## Co₃Fe₂NiO₈ (space group R-3m)
RPBE results
remark: doubtful: it includes the strain energy of another functional's geometry
energy relative to the composition-weighted average of FeNi₂O₄ and FeCo₂O₄ in their Fd-3m forms: -60.59 meV/atom